DFT results

Calculations on NaCrV2O7 [C2] with r2SCAN+U yield an energy offset ΔE to the next same-spin valence band of 0.11 eV.